{"compound": "YCrTiO5", "space_group": "Pbam", "method": "HSE06 hybrid DFT", "computed VBM–CBM gap [eV]": 4.00}
{"compound": "Sc2SeS", "space_group": "R-3m", "method": "r2SCAN meta-GGA", "EFG Vzz (Sc) [×10²¹ V/m²]": 0.15, "Sc-site field-gradient asymmetry parameter": 0.00, "absolute value of eQV_zz/h at the scandium nucleus [MHz]": 0.774, "position of the highest-frequency peak in the scandium NQR spectrum [MHz]": 0.166, "EFG Vzz (Se) [×10²¹ V/m²]": 2.61, "Se-site field-gradient asymmetry parameter": 0.00}
{"compound": "CuZnAs", "space_group": "F-43m", "method": "r2SCAN meta-GGA", "mean atomic volume [Å³/atom]": 15.9}
{"compound": "Sr2Rh2Cu15", "space_group": "R-3m", "method": "r2SCAN meta-GGA", "ħω_p (intraband, unscreened) [eV]": 3.47, "minimum unscreened plasma energy over polarizations [eV]": 3.12, "−Re(ε)/Im(ε) at a wavelength of 633 nm": 0.40, "solar absorptivity of the opaque material [%]": 33, "visible light transmission (VLT) through a 10 nm film [%]": 24, "width of the hyperbolic region [eV]": 0.00}